Q: What does HSE06 on r2SCAN geometries give for an O atom (bonded to 1 In and 2 Ga at 1.85 to 2.09 Å) in amorphous In-Ga-Zn oxide (In:Ga:Zn = 2:3:1) (defect-free, quenched sample 2) (remark: such values missed their lab check; a learned potential made the glass)?
A: The C_Q(¹⁷O) is 5.24 MHz.

Task: estimate the PBE0-D3(BJ)//ωB97X-D3(BJ) result for the gas-phase dissociation Ge(allyl)Me3 → Ge(allyl)Me2 + CH3 (remark: not checked against measurements).
Answer: BDE at 0 K 3.31 eV

Q: What does TASK give for a vacant O site near the interface of amorphous Al₂O₃ on bixbyite-phase In₂O₃(001) (0.0 Å into the bixbyite In2O3 from interface 1) (remark: one site in one model; a metastable level in HSE06; the same calculation in HSE06 missed its lab check)?
A: The ε(+2/+1) − E_VBM of bixbyite In₂O₃ is 2.03 eV and the ε(+1/0) − E_VBM of bixbyite In₂O₃ is 1.30 eV.

Task: estimate the r2SCAN ΔSCF on r2SCAN+rVV10 geometries result for a C atom (bonded to H and 2 C; one of 5 alike) of intact adsorbed benzaldehyde on non-crystalline Al₂O₃ carrying 7.2 OH per nm² of surface (coverage 0.90 per nm²) (remark: not checked against measurements; one small patch, and a learned potential made the glass; the surface is metastable, as it has a lower form; less sure, as electrons probably drifted into a level that the hole pulls down).
Answer: core-level C 1s binding-energy shift (relative to C bonded to H and 2 C in gaseous benzaldehyde, 1.39 and 1.39 Å from its heavy neighbours) -0.07 eV and final-state (screening) part of the C 1s shift (relative to C bonded to H and 2 C in gaseous benzaldehyde, 1.39 and 1.39 Å from its heavy neighbours) -0.84 eV

Q: What does harmonic transition-state theory on r2SCAN+rVV10//rev-vdW-DF2 give for the reaction CO* → C* + O* on Si-terminated IrSi(011) (axes b < a < c) (remark: the same calculation in rev-vdW-DF2 missed its lab check on barriers)?
A: The log10(kf/s⁻¹) at 200 °C is -15.1, the log10(kf/s⁻¹) at 300 °C is -10.2, the log10(kf/s⁻¹) at 400 °C is -6.8, the log10 of the reverse rate coefficient in s⁻¹ per surface site at 300 °C, for unit coverages of the reacting species is 4.4 and the log10 of the reactive sticking coefficient at 300 °C is -12.7.

Q: What does r2SCAN+rVV10 give for amorphous SiO₂ bearing 4.1 Si-CH₃ per nm², with adsorbed AlCl₃ (coverage 0.69 per nm², intact) (remark: one small patch, and a learned potential made the glass)?
A: The closest bonding distance of adsorbate Al to surface O is 1.93 Å and the largest Al-Cl bond length change upon adsorption is 0.053 Å.

Task: estimate the HSE06 on r2SCAN geometries result for an O atom (neighbours Ga at 1.79 Å (which has 4 O), Zn at 1.93 Å (4 O), Zn at 1.98 Å (5 O); 2.39 Å from the defect) at interstitial H (charge 0; as H on metal; nearest metals Zn at 1.7 Å, Ga at 1.9 Å, Ga at 2.6 Å, Zn at 2.8 Å and Ga at 3.4 Å) in amorphous Ga-Zn-O with Ga:Zn = 2:1 (remark: a learned potential made the glass; the structure isn't a minimum in HSE06; this form is never the stable one in HSE06).
Answer: ¹⁷O isotropic hyperfine coupling constant -36.0 MHz, smallest-magnitude principal value of the ¹⁷O hyperfine tensor -23.2 MHz, principal value of A(¹⁷O) with the second-largest magnitude -23.4 MHz and principal ¹⁷O HFCC (largest in magnitude) -61.5 MHz

Task: estimate the DD-r2SCAN result for Pd substituting for Si in beta-Si₃N₄ (P6₃/m, No. 176) (net spin 2 μB at charge 0 and 3 μB at charge -1) (remark: the spin is unsure; such values missed their lab check).
Answer: photon energy of vertical emission on electron capture at charge 0, if radiative 4.43 eV, vertical optical ionization energy, electron to the conduction band, initial charge state -1 5.87 eV, vertical emission energy for recombination of a valence band hole with the defect in charge state -1 1.08 eV and vertical excitation energy from the VBM to the defect level, initial charge state 0 2.52 eV